Simulation summary

Q: What does r²SCAN+rVV10 give for Fm3̄m Au (111) on P3̄1m CaSb₂O₆ (112̄0) (remark: this method failed a lab check: work of separation)?
A: The work of separation per unit area is 1.14 J/m2.